crystal; symmetry; system; method; remark; result; expt.
TaRuAl; Cmcm; -; TM; -; calculated E_gap 0.00 eV; -
CdHg4S2Se3; R3m; -; r2SCAN; -; ΔE_f -0.35 eV per atom; -
Hf2SiB6; P6/mmm; -; LDA+SOC; -; calculated E_gap 0.00 eV; -
Sn3GeS6Se2; P3m1; -; r2SCAN+rVV10; -; V/N 23.1 A^3/atom; -
HgS2Se2Zn3; No. 6; under uniaxial strain of +3% in the [100] direction; SOGGA; -; V/N 22.3 A^3/atom; -
CsHgBiF6; P3; -; r2SCAN; -; "harmonic mean of the directional hole effective masses 2.338 m_e; C11 73.95 GPa; C12 41.97 GPa; C13 36.97 GPa; C33 114.7 GPa"; -
Ag2CaGe2Y; No. 164; -; LDA; -; DOS within ~0.2 eV of E_F 0.435 states/eV per atom; -
MoSi2-type AlAu2; No. 139; -; optB88-vdW; -; V/N 16.9 A^3/atom; -
ZrPtZn2; Cmcm; -; MACE-MPA-0 (machine-learned potential); doubtful: it relaxed to a cell whose proportions differ from the given one's by over 8%; "isotropic shear modulus μ (Hill approximation) 36.23 GPa; Hill-averaged Young's modulus 98.48 GPa; Poisson's ratio (Voigt–Reuss–Hill average) 0.359; longitudinal wave velocity of the polycrystalline aggregate 4.024 km s⁻¹; transverse sound velocity v_t of the polycrystalline aggregate 1.888 km s⁻¹; Debye temperature Θ_D from the average sound velocity 245.9 K"; -
Sr3GeO4; Amm2; -; HSE06; -; ΔE_f -2.39 eV per atom; -
NaCdP; P63/mmc; -; r2SCAN; -; ΔE_f -0.39 eV per atom; -
Rb2S4ScY; No. 164; -; MS-PBEl; -; ΔE_f -1.85 eV per atom; -
1T-TaS2; P-3m1; +1.2% uniaxial strain along [11-20]; r2SCAN; -; "DOS within ~0.2 eV of E_F 0.521 states/eV per atom; mean carrier speed at the Fermi energy 5.192 10⁵ m/s"; -
Al3BN2P2; No. 6; -; rSCAN; -; calculated direct gap E_g,dir 0.269 eV; -
Zr2WSi2; P4/mbm; -; PBEsol; without LO-TO splitting; maximum zone-center phonon frequency (no LO-TO splitting) 450 1/cm; -
cesium orthovanadate; No. 44; -; PBEsol; -; calculated direct gap E_g,dir 3.707 eV; -
ordered Ge0.75Sn0.25; No. 115; -; optB88-vdW; -; ΔE_f 0.03 eV per atom; -
MoP3ReTa; No. 8; -; WC; -; calculated E_gap 0.00 eV; -
Al4CuRh3; No. 47; -; TPSS; -; DOS within ~0.2 eV of E_F 0.390 states/eV per atom; -
In2Se5Sn; No. 1; -; PBEsol; -; lowest zone-center optical phonon frequency (negative if imaginary) 32.73 1/cm; -
Se6TaTiZr; No. 156; -0.75% (0001) biaxial strain; r2SCAN+rVV10; -; "a-axis length 3.582 Å; c-axis length 18.56 Å; calculated density 6.392 g/cm3; average nearest-neighbor distance ⟨d_NN⟩ 2.607 Å; d_min(Se–first shell) 2.557 Å; longest Se–neighbour distance in the first coordination sphere 2.655 Å"; -
BaP2Pd2; No. 123; -; r2SCAN; -; c-axis resistivity–mean free path product 37.11 10⁻¹⁶ Ω m²; -
CdSe; Fm-3m; +2% biaxial strain in the (001) plane; HSE06; doubtful; calculated E_gap 0.45 eV; unstrained CdSe (hexagonal (α)): band gap 1.7 eV (direct)
Hf2WSn3; R-3m; -; PBEsol; -; bulk elastic modulus 133 GPa; -